Al₃As₂Sb [Imm2, #44] by DFT-PBE -> volume 25.6 Å^3/atom